We ran r²SCAN on HSE06 geometries on an interstitial hydrogen atom next to phosphorus at the silicon position (H_{i}–P_{Si}) in β-Si3N4 (charge -1, spin 1/2, about C1 symmetry, nucleus: N with 3 Si at 1.72 to 1.74 Å, 3.0 Å from the atom with the most spin) (remark: this charge is never the stable one) and found that its ¹⁴N nuclear quadrupole coupling constant is -2.41 MHz and its integrated spin magnetization in the atom's Voronoi volume is 0.046 electrons.